freestanding (111)-oriented nonpolar Pbcn Hf0.5Zr0.5O2 thin film with a thickness of 5 cation layers, indexed using lattice parameters 4.9, 5.7 and 5.2 Å, alternating planes of hafnium and zirconium, uptake of 1 HF per 48 Å² cell on each face / one-shot HSE06 on r2SCAN+rVV10 orbitals and geometries (remark: not checked against measurements) / energy of the parent bulk crystal relative to the bulk monoclinic (P21/c) phase: 82.2 meV per cation